Computed values

At the r²SCAN level, the symmetric [1-10] tilt boundary Σ19 (116) with Ti solute in its core in body-centred cubic Mo (dopant on Mo site, 3.27 dopant atoms/nm²) shows a d_min(Ti-Mo) of 2.61 Å, a Bader-analysis charge state of the titanium solute (negative = electrons gained) of 1.26 e and a grain boundary expansion relative to the clean boundary, measured along the boundary normal of -0.03 Å.